Computed values

According to r2SCAN, Ti8Cu3Zn (space group P4/mmm) has a field gradient Vzz (Zn) of -1.65 ×10²¹ V/m², a field gradient's asymmetry (Zn) of 0.00, a quadrupole coupling size (Zn) of 4.86 MHz and a highest NQR line (Zn) of 1.46 MHz.
According to r2SCAN, RbYP2O7 (space group P21/c) has a field gradient Vzz (Rb) of -3.42 ×10²¹ V/m², a field gradient's asymmetry (Rb) of 0.20, a quadrupole coupling size (Rb) of 11.0 MHz, a highest NQR line (Rb) of 5.55 MHz, a field gradient Vzz (Y) of 3.99 ×10²¹ V/m² and a field gradient's asymmetry (Y) of 0.79.